bare Ru(0001), bis(cyclopentadienyl)dimethylhafnium adsorbed on a full inhibitor layer of butanethiol (bound by BuSH → C4H9S* + ½ H2; 5.7 per nm²), less one molecule per cell,, 1.57 nm² cell by rev-vdW-DF2//r2SCAN+rVV10 (remark: not checked against measurements) => molecular E_ads, negative for exothermic adsorption -0.61 eV
amorphous HfO2 with 6.7 OH per nm², reaction HfCl4 → HfCl3* + Cl* at a full inhibitor layer of pinacolborane (bound by HBpin + H* → BC6H12O2* + H2; 3.3 per nm²), 1.19 nm² cell, gas at 10 Pa by transition-state theory on ωB97M-V//r2SCAN+rVV10 (remark: not checked against measurements; from a constrained structure, not a true saddle; one patch of a glass that a learned potential made; the final products' energy is unknown; the top may be a constrained point on the way into the layer; with estimated vibrations) => log10(net TOF / s⁻¹) at 150 °C, without competing reactions -33.5, log10(net TOF / s⁻¹) at 250 °C, without competing reactions -27.4, log10(net TOF / s⁻¹) at 350 °C, without competing reactions -23.1
OH-terminated amorphous Al2O3 (7.2 OH nm⁻²), reaction O-H* + ZnEt2 → O-ZnEt* + C2H6 (ZnEt2 = diethylzinc) at a full inhibitor layer of (dimethylamino)trimethylsilane (bound by SiMe3(NMe2) + H* → SiC3H9* + C2H7N; 2.7 per nm²), less one molecule per cell,, 1.11 nm² cell, gas at 10 Pa by transition-state theory on optB88-vdW//r2SCAN+rVV10 (remark: not checked against measurements; one patch of a glass that a learned potential made; the slab has a lower form; with estimated vibrations) => log10(net TOF / s⁻¹) at 150 °C, without competing reactions 4.4, log10(net TOF / s⁻¹) at 250 °C, without competing reactions 4.3, log10(net TOF / s⁻¹) at 350 °C, without competing reactions 4.3
clean (111) surface of copper, reaction C4H3S* + H2O → thiophene + OH* at a full inhibitor layer of thiophene (bound by thiophene → C4H3S* + ½ H2; 4.7 per nm²), 1.48 nm² cell, gas at 10 Pa by transition-state theory on rev-vdW-DF2//r2SCAN+rVV10 (remark: r2SCAN+rVV10 missed its lab check on layers' densities and losses; a higher saddle may lie on the way; the reference surface relaxed to a lower form; the surface rearranged as it relaxed) => lg(k_rev/s⁻¹), T = 250 °C 0.1, log10 of the probability of reaction per gas-surface collision at 250 °C -10.4
hydroxylated rutile SnO2(110) surface, terminal OH density 4.7 nm⁻² and bridging OH density 4.7 nm⁻², tetrakis(dimethylamido)hafnium adsorbed on a full inhibitor layer of (dimethylamino)trimethylsilane (bound by SiMe3(NMe2) + H* → SiC3H9* + C2H7N; 2.3 per nm²), less one molecule per cell,, 1.29 nm² cell, gas at 10 Pa by transition-state theory on HSE06-D3(BJ)//r2SCAN+rVV10 (remark: not checked against measurements; sensitive to the slab's thickness; with estimated vibrations) => log10(equilibrium coverage) of the molecularly adsorbed species at 250 °C, as a fraction of sites and with reactions neglected -5.1
bare TiN(100), reaction LaCp3 → C15H14La* + H* (by C-H scission, on the surface's metal atoms; LaCp3 = tris(cyclopentadienyl)lanthanum), 1.16 nm² cell by rev-vdW-DF2//r2SCAN+rVV10 (remark: not checked against measurements) => reaction energy from the separated reactants to the adsorbed products -0.83 eV
clean (110) surface of molybdenum, (cyclopentadienyl)indium adsorbed on a full inhibitor layer of butanethiol (bound by BuSH → C4H9S* + ½ H2; 5.9 per nm²), 1.54 nm² cell, gas at 10 Pa by transition-state theory on optB88-vdW//r2SCAN+rVV10 (remark: not checked against measurements; with estimated vibrations) => log10(equilibrium coverage) of the molecularly adsorbed species at 250 °C, as a fraction of sites and with reactions neglected -9.4
OH-terminated amorphous Ta2O5 (4.7 OH nm⁻²), reaction Ru(PhEt)(Et-chd) → RuC8H12* + C8H10* (and then C8H10 leaves to the gas; Ru(PhEt)(Et-chd) = (1-ethyl-1,4-cyclohexadiene)(ethylbenzene)ruthenium), 1.27 nm² cell, gas at 10 Pa by transition-state theory on rev-vdW-DF2//r2SCAN+rVV10 (remark: this method missed its lab check on sticking probabilities; a lower path may exist; crowded by its periodic images; one patch of a glass that a learned potential made; the saddle may be that of another motion; the slab has a lower form) => Arrhenius activation energy of the reaction from the adsorbed state at 250 °C 1.69 eV, log10 of the surface reaction rate constant relative to the adsorbed state, k in s⁻¹, T = 250 °C -2.7, lg(k_rev/s⁻¹), T = 250 °C 8.1, log10 of the probability of reaction per gas-surface collision at 250 °C -10.4
non-crystalline Si3N4 with 4.3 surface NH2 and 4.3 surface NH per square nanometer, reaction N-H* + HfCl4 → N-HfCl3* + HCl at a full inhibitor layer of octylphosphonic acid (bound by OctPO3H2 + NH2* → PC8H18O3* + NH3; 4.3 per nm²), less one molecule per cell,, 1.16 nm² cell by r2SCAN+rVV10 (remark: not checked against measurements; its edge-sharing tetrahedra may be unusually reactive; one patch of a glass that a learned potential made; the reference layer relaxed to a lower form; the slab has a lower form) => TS energy relative to separated reactants 1.02 eV, transition-state energy relative to the adsorbed state 1.39 eV, TS energy on the inhibited surface relative to that on the uninhibited surface, each at its best site 2.31 eV, reaction energy from the separated reactants to the adsorbed products 0.98 eV, net reaction energy with reactants and products at infinite separation 0.96 eV
(101) surface of α-cristobalite SiO2 with 4.9 Si–H bonds per nm², reaction Mo(CO)6 → Mo(CO)5* + CO, 1.63 nm² cell, gas at 10 Pa by transition-state theory on r2SCAN+rVV10 (remark: this method missed its lab check on sticking probabilities; a lower path may exist; the saddle may be that of another motion) => Arrhenius activation energy of the reaction from the adsorbed state at 250 °C 1.57 eV, log10(A / s⁻¹) for the reaction from the adsorbed state at 250 °C 13.4, log10 of the surface reaction rate constant relative to the adsorbed state, k in s⁻¹, T = 250 °C -1.7, lg(k_rev/s⁻¹), T = 250 °C 8.6, log10 of the probability of reaction per gas-surface collision at 250 °C -15.4
bare WC(0001), W-terminated, reaction HfCp(NMe2)3 → Hf(C5H5)(NMe2)2* + NMe2* (HfCp(NMe2)3 = (cyclopentadienyl)tris(dimethylamido)hafnium), 0.88 nm² cell, gas at 10 Pa by transition-state theory on r2SCAN+rVV10 (remark: this method missed its lab check on sticking probabilities; crowded by its periodic images; the product can fall back, so it assumes a further step that takes 1 s; with estimated vibrations) => log10(net TOF / s⁻¹) at 150 °C, without competing reactions -7.2, log10(net TOF / s⁻¹) at 250 °C, without competing reactions -5.9, log10(net TOF / s⁻¹) at 350 °C, without competing reactions -5.1, log10(net TOF / s⁻¹) at 450 °C, without competing reactions -4.5
Si0.5Ge0.5(100) terminated with OH on the Si atom and H on the Ge atom of every dimer, on alternate sides of the row, reaction Ru(tmm)(CO)3 → Ru(tmm)(CO)2* + CO (Ru(tmm)(CO)3 = tricarbonyl(trimethylenemethane)ruthenium) at a full inhibitor layer of (dimethylamino)trimethylsilane (bound by SiMe3(NMe2) + H* → SiC3H9* + C2H7N; 3.3 per nm²), less one molecule per cell,, 1.22 nm² cell, gas at 10 Pa by transition-state theory on rev-vdW-DF2//r2SCAN+rVV10 (remark: not checked against measurements; a spectator ligand has slipped on or left its metal; from a constrained structure, not a true saddle; one random arrangement of the alloy; the constraint may raise the top; the true top may be higher; with estimated vibrations) => log10(net TOF / s⁻¹) at 150 °C, without competing reactions -21.5, log10(net TOF / s⁻¹) at 250 °C, without competing reactions -17.7, log10(net TOF / s⁻¹) at 350 °C, without competing reactions -15.1
amorphous MoO3 with 4.1 OH/nm² (model of the native oxide on Mo), reaction Ru(EtCp)2 → C14H17Ru* + H* (by C-H scission; Ru(EtCp)2 = bis(ethylcyclopentadienyl)ruthenium) at a full inhibitor layer of ethanol (bound by EtOH + OH* → C2H5O* + H2O; 3.4 per nm²), less one molecule per cell,, 1.46 nm² cell, gas at 10 Pa by transition-state theory on rev-vdW-DF2//r2SCAN+rVV10 (remark: not checked against measurements; from a constrained structure, not a true saddle; its electronic state is in doubt; one patch of a glass that a learned potential made; with estimated vibrations) => lg(k_rev/s⁻¹), T = 250 °C 0.7
bare W(110), reaction Hf(OiPr)4 → C12H27HfO4* + H* (by C-H scission; Hf(OiPr)4 = tetraisopropoxohafnium) at a full inhibitor layer of butanethiol (bound by BuSH → C4H9S* + ½ H2; 6.1 per nm²), less one molecule per cell,, 1.48 nm² cell, gas at 10 Pa by transition-state theory on r2SCAN+rVV10 (remark: not checked against measurements; assumes that the H is carried off; the reference layer relaxed to a lower form; with estimated vibrations) => log10(net TOF / s⁻¹) at 150 °C, without competing reactions -12.3, log10(net TOF / s⁻¹) at 250 °C, without competing reactions -11.2, log10(net TOF / s⁻¹) at 350 °C, without competing reactions -10.4
clean (110) surface of tantalum, reaction SiMe3(NMe2) → SiMe3* + NMe2* (SiMe3(NMe2) = (dimethylamino)trimethylsilane), 1.23 nm² cell, gas at 10 Pa by transition-state theory on optB88-vdW//r2SCAN+rVV10 (remark: r2SCAN+rVV10 missed its lab check on sticking probabilities; a higher saddle may lie on the way; an unconfirmed saddle; with estimated vibrations) => log10 of the surface reaction rate constant relative to the adsorbed state, k in s⁻¹, T = 250 °C 4.9
Si(100)-2×1 fully covered by H–Si–Si–NH2 dimers with the same orientation along the row, reaction Si-H* + Ru(EtCp)2 → Si-Ru(EtCp)* + EtCpH (Ru(EtCp)2 = bis(ethylcyclopentadienyl)ruthenium) at a full inhibitor layer of butanethiol (bound by BuSH + NH2* → C4H9S* + NH3; 3.4 per nm²), less one molecule per cell,, 1.18 nm² cell, gas at 10 Pa by transition-state theory on r2SCAN+rVV10 (remark: not checked against measurements; a spectator ligand has slipped on or left its metal; an unconfirmed saddle; crowded by its periodic images; its electronic state is in doubt; the separated products may be too high; with estimated vibrations) => log10(net TOF / s⁻¹) at 150 °C, without competing reactions -20.2, log10(net TOF / s⁻¹) at 250 °C, without competing reactions -17.0, log10(net TOF / s⁻¹) at 350 °C, without competing reactions -14.7